Computed values

We ran r2SCAN+rVV10 on Gd impurity replacing Hf at the 180° DW on (100) in the polar o-phase (Pca2_1) of HfO₂ (with the tetragonal pattern reversed and the polar layers in register, charge -1, defect at (0, 0, 0) of the non-polar parent's cell, one defect per 51 Å² of wall) and found that its min. Gd bond length (most stable DW site) is 2.17 Å, its QB(Gd), lowest-energy site at the wall is 2.20 e, its distance from Gd to its nearest bonded neighbor in the preferred domain is 2.17 Å and its Bader charge of Gd in its preferred domain is 2.20 e.
When Gd_Al at the 180° domain wall parallel to (101̄0) in hexagonal wurtzite AlN (inversion boundary IDB* with zigzag structure, defect with q = 0, periodic wall area 93 Å² per defect) is calculated with r2SCAN+rVV10, the min. Gd bond length (most stable DW site) is 2.17 Å, the QB(Gd), lowest-energy site at the wall is 1.86 e, the distance from Gd to its nearest bonded neighbor in the preferred domain is 2.17 Å and the Bader charge of Gd in its preferred domain is 1.86 e.